Within rev-vdW-DF2//r2SCAN+rVV10, bis(ethylcyclopentadienyl)ruthenium adsorbed on a full inhibitor layer of trichloro(propyl)silane (bound by Si(nPr)Cl3 + H* → SiC3H7Cl2* + HCl; 2.6 per nm²), less one molecule per cell, on non-crystalline Si3N4 with 4.3 surface NH2 and 4.3 surface NH per square nanometer (1.16 nm² cell) (remark: not checked against measurements; one patch of a glass that a learned potential made; the slab has a lower form) is found to have an adsorption energy of the intact molecule, negative when bound of -0.67 eV.